DFT results

Crystal, Symmetry, Case, Functional, Remark, Result
TiTaO4, P2/c, -, PBEsol+DMFT, -, largest local d moment surviving at long times in the paramagnet 0.827 μ_B; maximum short-time (τ = 0) d-shell moment 1.324 μ_B; quasiparticle mass enhancement 3.813
Cu3CoSe4, P-43m, -, PBEsol+DMFT, -, largest local d moment surviving at long times in the paramagnet 0.680 μ_B; maximum short-time (τ = 0) d-shell moment 1.636 μ_B; quasiparticle mass enhancement 1.413
HfCoNi4, F-43m, -, PBEsol+DMFT, -, largest local d moment surviving at long times in the paramagnet 1.537 μ_B; maximum short-time (τ = 0) d-shell moment 1.815 μ_B
Ru2CoNi2Al3, R3m, -, PBEsol+DMFT, -, largest local d moment surviving at long times in the paramagnet 1.739 μ_B; maximum short-time (τ = 0) d-shell moment 1.951 μ_B
MnCr2TeO8, Cmmm, "(100) surface, 9.5 Å film", PBEsol+DMFT, not the ground state, largest local d moment surviving at long times in the paramagnet 2.932 μ_B; maximum short-time (τ = 0) d-shell moment 3.101 μ_B
SrCuW2O8, P-1, "barium dopant on a strontium site, 1 out of 4", PBEsol+DMFT, -, largest local d moment surviving at long times in the paramagnet 0.908 μ_B; maximum short-time (τ = 0) d-shell moment 0.969 μ_B
Mn2CoAl3, P4/mmm, "neutral Mn-on-Al antisite (12-fold site), 24-atom cell", PBEsol+DMFT, -, largest local d moment surviving at long times in the paramagnet 3.180 μ_B; maximum short-time (τ = 0) d-shell moment 3.440 μ_B
Fe2AlB2, P4/mbm, -, PBEsol+DMFT, -, largest local d moment surviving at long times in the paramagnet 0.733 μ_B; maximum short-time (τ = 0) d-shell moment 1.771 μ_B; quasiparticle mass enhancement 2.408